{"formula": "TiTlLiF6", "sg": "P312", "xc": "hybrid DFT (HSE06)", "length of lattice vector a [Å]": 5.274, "lattice parameter c [Å]": 6.092, "D_calc [g/cc]": 4.222, "nearest-neighbor distance averaged over all atoms [Å]": 1.999, "shortest Tl–neighbor distance in the first coordination shell [Å]": 2.834, "largest Tl–ligand distance in the first coordination shell [Å]": 2.834}
{"formula": "In4HgSb4Se", "sg": "R3m", "case": "+1.6% uniaxial strain along [11-20]", "xc": "DFT (r2SCAN)", "length of lattice vector a [Å]": 4.608, "lattice parameter c [Å]": 55.67, "D_calc [g/cc]": 5.901, "nearest-neighbor distance averaged over all atoms [Å]": 2.770, "shortest Se–neighbor distance in the first coordination shell [Å]": 2.617, "largest Se–ligand distance in the first coordination shell [Å]": 2.844}